DFT results

Compound, Space group, Case, Method, Remark, Result
CrPt4Ni3, I4/mmm, -1.2% axial strain in the [001] direction, HISS, -, average DOS within approximately ±0.2 eV of the Fermi level 0.290 states/eV per atom; near-EF spin polarization -42.98 %; largest atomic spin magnetic moment 3.108 Bohr magnetons
MoNi5Al4, P4/mmm, +0.5% biaxial strain parallel to (001), DFT-LDA, -, average DOS within approximately ±0.2 eV of the Fermi level 0.606 states/eV per atom
Fe3Al2Si, P-3m1, +1% biaxial strain parallel to (0001), DFT (PBEsol), -, average DOS within approximately ±0.2 eV of the Fermi level 0.914 states/eV per atom; near-EF spin polarization -37.79 %; largest atomic spin magnetic moment 0.393 Bohr magnetons; average in-plane stress (tensile positive) 4.676 GPa
Rh2CoAs, I4/mmm, lattice parameters set to Rh2CoSb values, WC, -, average DOS within approximately ±0.2 eV of the Fermi level 0.747 states/eV per atom; mean magnitude of the group velocity on the Fermi surface 3.025 10⁵ m/s; near-EF spin polarization -14.36 %; largest atomic spin magnetic moment 1.776 Bohr magnetons
1T-PtTe2, -, +2% biaxial (0001) strain at constant perpendicular cell length, OFR2, -, average DOS within approximately ±0.2 eV of the Fermi level 0.416 states/eV per atom; mean magnitude of the group velocity on the Fermi surface 4.986 10⁵ m/s; strain energy 12.66 meV per atom; average in-plane stress (tensile positive) 3.919 GPa
PtPdNi2SiGe3, Pm, -, DFT (PBEsol), -, average DOS within approximately ±0.2 eV of the Fermi level 0.322 states/eV per atom
Rh7Li, Fm-3m, -, hybrid DFT (HSE06), -, average DOS within approximately ±0.2 eV of the Fermi level 0.595 states/eV per atom; Hill shear modulus 145.5 GPa; E_Hill 365.9 GPa; c11 394.6 GPa; c12 179.6 GPa; c44 178.2 GPa
Pd2GeSe6, C2/m, -, DFT-LDA, -, average DOS within approximately ±0.2 eV of the Fermi level 0.276 states/eV per atom
Sc3Sb2Se, Immm, -, r²SCAN+SOC, -, average DOS within approximately ±0.2 eV of the Fermi level 0.370 states/eV per atom
Pd3Ge, P6_3/mmc, -, MS-PBEl, -, average DOS within approximately ±0.2 eV of the Fermi level 0.349 states/eV per atom
Zr2VS4Se2, P3m1, external pressure of 4 GPa, r²SCAN+D3(BJ), -, average DOS within approximately ±0.2 eV of the Fermi level 0.271 states/eV per atom; near-EF spin polarization 8.97 %; largest atomic spin magnetic moment 1.168 Bohr magnetons
UAu2Ge2, I4/mmm, -, hybrid DFT (HSE06), not the ground state, average DOS within approximately ±0.2 eV of the Fermi level 0.219 states/eV per atom; near-EF spin polarization 17.78 %; largest atomic spin magnetic moment 2.696 Bohr magnetons
Y2Pt3Pd3, Pmmm, -, WC, -, average DOS within approximately ±0.2 eV of the Fermi level 0.722 states/eV per atom
Y3RuSn3Ge2, P-62m, -1.5% axial strain in the [1-100] direction, hybrid DFT (HSE06), -, average DOS within approximately ±0.2 eV of the Fermi level 0.407 states/eV per atom; uniaxial tensile stress (negative in compression) 0.955 GPa
Lu2WMo, P4mm, "-3% biaxial strain in the (100) plane, other dimensions held", DFT (r2SCAN), -, average DOS within approximately ±0.2 eV of the Fermi level 0.716 states/eV per atom; mean magnitude of the group velocity on the Fermi surface 3.754 10⁵ m/s; average in-plane stress (tensile positive) -7.728 GPa
La2Li3AlPb4, P-4m2, -, DFT (r2SCAN), -, average DOS within approximately ±0.2 eV of the Fermi level 0.098 states/eV per atom